Computed values

HSE06 at r2SCAN's lattice predicts that Al(Si)-Cu(i) in α-quartz SiO2 (P3_221) (charge +1, C1 symmetry, local vibrational mode: the highest of 2, mostly of atoms other than the defect's Al, in a phonon gap) (remark: its lab check passed, but had no case like this) has a harmonic wavenumber of 980 1/cm.
LDA on PBEsol geometries predicts that a-Rh65Ta35 (melt-quenched) (remark: a learned potential made the glass) has an electronic density of states at the Fermi energy of 0.68 states/(eV atom).